Simulation summary

Task: estimate the r²SCAN+U result for Cs2TlVOF5 (I4mm).
Answer: electron DOS effective mass 13 m₀, effective density of states in the conduction band at 300 K 1.1e+21 per cm³, energy of the next same-spin conduction band above the lowest conduction band 0.00 eV, energy of the opposite-spin conduction band minimum above the CBM 0.76 eV, m_dh* 18 m₀ and effective valence band density of states (300 K) 2e+21 per cm³

Q: What does DFT (r2SCAN) give for MgAgGa (P-62m)?
A: The incompressibility is 73 GPa.

Task: estimate the r²SCAN+U result for CoMn5(PO4)6 (P1).
Answer: electron DOS effective mass 2.4 m₀, effective density of states in the conduction band at 300 K 9.3e+19 per cm³, energy of the next same-spin conduction band above the lowest conduction band 0.03 eV, energy of the opposite-spin conduction band minimum above the CBM 0.35 eV, hole effective mass 4.1 m₀ and m_dh* 4.3 m₀

Q: What does r²SCAN+rVV10 give for CeErSe3 (Cmcm)?
A: The electron DOS effective mass is 0.40 m₀, the effective density of states in the conduction band at 300 K is 6.4e+18 per cm³, the energy of the next same-spin conduction band above the lowest conduction band is 0.48 eV, the energy of the opposite-spin conduction band minimum above the CBM is 0.11 eV, the hole effective mass is 8.7 m₀ and the m_dh* is 4.2 m₀.

Task: estimate the r²SCAN+rVV10 result for Nb(PF6)F4 (P-1).
Answer: number of electrons in occupied 4d states per Nb atom 2.2, occupied Nb 4d band center relative to the valence band maximum -3.45 eV, number of electrons in occupied 3p states per P atom 0.8, occupied P 3p band center relative to the valence band maximum -5.44 eV, number of electrons in occupied 2p states per F atom 5.5 and occupied F 2p band center relative to the valence band maximum -2.16 eV

Task: estimate the DFT (r2SCAN) result for La2Al2Si (Cmcm).
Answer: principal EFG component V_zz at the Si site -0.89 ×10²¹ V/m² and (V_xx − V_yy)/V_zz at the Si site 0.25

Task: estimate the r²SCAN+rVV10 result for Ca3BiP (R-3c).
Answer: energy separation between the two highest valence bands 0.30 eV

Task: estimate the DFT (r2SCAN) result for Co2MoGa (P4/mmm) (remark: With all its spins parallel, the crystal lies 87 meV per spin above this order in r2SCAN, which is far less than in the model. So its spins don't follow the model, and none of these values can be relied on).
Answer: average spin moment m_s per Co site including the moments it induces 1.13 μB

Q: What does DFT (r2SCAN) give for Sc2Ti2GeSi (P4mm)?
A: The minimum Ti–Si interatomic distance is 2.69 angstrom, the minimum Ti–Ge interatomic distance is 2.74 angstrom, the minimum Sc–Ge interatomic distance is 2.83 angstrom and the minimum Sc–Si interatomic distance is 2.83 angstrom.

Q: What does DFT (r2SCAN) give for CaCoAuP (P4/nmm)?
A: The Ca-3d N(E_F) per eV per Ca atom is 0.36, the Co-3d N(E_F) per eV per Co atom is 0.76, the Au-5d N(E_F) per eV per Au atom is 0.051 and the P-3p N(E_F) per eV per P atom is 0.36.

Q: What does DFT (r2SCAN) give for Sc4RuAl (F-43m)?
A: The mean Sc Bader volume is 14.7 Å3, the mean Ru Bader volume is 34.1 Å3 and the mean Al Bader volume is 30.1 Å3.

Task: estimate the DFT (r2SCAN) result for Y4Pd12P (Im-3m) (remark: metallic, and in good metals electrons carry most of the heat).
Answer: bulk/shear modulus ratio 3.69, v_l 4.52 km s⁻¹, transverse elastic wave velocity v_t 2.02 km s⁻¹, mean sound speed 2.28 km s⁻¹, Debye temperature (Θ_D) 263 K and minimum lattice thermal conductivity 0.72 W/m·K